Simulation summary

According to PBEsol, hexagonal tantalum cobalt germanide TaCo6Ge6 in P6/mmm has an E_f of -0.3 eV per atom.

At the LDA level, tetragonal iron oxide FeO in I-4m2 (P = 3 GPa) (remark: doubtful) shows an a-axis length of 3.079 Å, a c-axis lattice parameter of 4.195 Å, a crystal density of 6.000 g/cm3, an average nearest-neighbour interatomic distance of 1.863 Å, a minimum first-shell distance around Fe of 1.863 Å and a d_max from Fe to its first coordination shell of 1.863 Å. In experiments on FeO (wuestite, Fm-3m) at ambient pressure, the density is 6 g/cm³.

According to PBEsol, monoclinic yttrium scandium gallium nitride Y3Sc2GaN6 in Cm has a CBM effective mass of 0.23 m0.

According to SevenNet-0+D3(BJ) (machine-learned potential), tetragonal CsPbBr2Cl in P4/mmm ((100)-plane biaxial strain: +1.6%, cell clamped out of plane) has an energy relative to the unstrained structure of 3.568 meV/atom and a half-trace of the in-plane stress tensor (compression negative) of 0.859 GPa.

At the PBE level, orthorhombic sodium lanthanum zirconium oxide NaLaZr2O6 in Amm2 (with the lattice vectors of NaLaTi2O6) (remark: doubtful: the cell isn't fully relaxed) shows a computed energy band gap of 3.5 eV.

According to LDA, cubic strontium zirconium lanthanum oxide Sr2ZrLaO6 in Fm-3m has a mean atomic volume of 16 Å^3/atom.

At the vdW-DF-C09 level, orthorhombic In3GaSbBi3 in Pmm2 ([100] axis strained uniaxially by -1%) (remark: doubtful) shows a density of states N(E) averaged over approximately E_F ± 0.2 eV of 0.304 states/eV per atom.

At the PET-OMat-S (machine-learned potential) level, GeSi7 in Pm shows a mean atomic volume of 21 Å^3/atom.

According to PBE, hexagonal close-packed Sn (P = 3 GPa) has a density of states N(E) averaged over approximately E_F ± 0.2 eV of 0.501 states/eV per atom.

At the PBE level, rhombohedral cesium yttrium fluoride CsYF4 in R-3m shows a computed lowest direct bandgap of 7.338 eV.

According to r2SCAN, orthorhombic cesium lithium chloride CsLi2Cl3 in Cmcm has a CBM effective mass of 0.45 m0.

At the PBEsol level, cubic cesium silver scandium fluoride Cs2AgScF6 in Fm-3m shows a crystal density of 4.989 g/cm3, an average nearest-neighbour interatomic distance of 2.291 Å, an a-axis length of 8.918 Å and an avg. NN distance at the Sc site (6 neighbors) of 2.022 Å.